Calculated properties

Ge3Sn3N8 (space group #174) / PET-OMat-S+D3(BJ) (machine-learned potential) / elastic tensor component C44 47.98 GPa / maximum zone-centre phonon frequency ω_max of the modelled cell 821.9 cm^-1
CaCdSn2O6 (space group #146) / HSE06@PBE / theoretical band gap 3.42 eV
AlScO3 (space group #156), 2D sheet, 2 layers / PBE+D3(BJ) / ⟨dNN⟩ 1.853 angstrom / distance between the outermost atomic planes 11.38 angstrom / avg. interlayer spacing 6.952 angstrom
TiSnS4 (space group #74), (110) surface plane, 10.2 Å film / r2SCAN / electron affinity χ 5.43 eV
Pt5Au3 (space group #139) / PET-OMAD-S (machine-learned potential) / bulk modulus 231 GPa
tetragonal BaNi2As2, (100) surface plane, 6.1 Å film / PBEsol / DOS within ~0.2 eV of EF 0.698 states/eV per atom
LaSe, slab cut parallel to the (110) plane, about 8 Å thick / optB88-vdW / workfunction 2.75 eV
MgSn2O3 (space group #11), (010) surface plane, 4.0 Å film / PBE / E_surf 0.53 J/m2